DFT results

InGaZnO₄ in a low-density amorphous state at 4.75 g/cm³, metal atom (of those within 4 Å) whose 1s level changes most at an O vacancy (charge +2) by LAK ΔSCF on r²SCAN geometries (remark: not checked against measurements; a learned potential made the glass; some sites include a lasting rearrangement of the glass) => scatter (1σ) of the core-level Zn 2p binding-energy shift (over 14 sites where that is Zn) 0.49 eV
a-In–Ga–Zn–O with cation ratio In:Ga:Zn = 2:1:3, metal with a share of the trapped electrons at interstitial H (charge -1; with two electrons trapped on metals) by r²SCAN ΔSCF (remark: not checked against measurements; a learned potential made the glass; most sites may ionize in a larger cell; some sites include a lasting rearrangement of the glass; most sites are probably less stable than at charge +1) => scatter (1σ) of the core-level Zn 2p binding-energy shift (over 12 sites where that is Zn) 0.24 eV
amorphous In-Zn mixed oxide with a molar In-to-Zn ratio of 2:1, metal with a share of the trapped electrons at interstitial H (charge -1; with two electrons trapped on metals) by LAK ΔSCF on r²SCAN geometries (remark: not checked against measurements; a learned potential made the glass; most sites may ionize in a larger cell; some sites aren't minima in HSE06; some sites include a lasting rearrangement of the glass; most sites are probably less stable than at charge +1) => scatter (1σ) of the core-level Zn 2p binding-energy shift (over 6 sites where that is Zn) 0.28 eV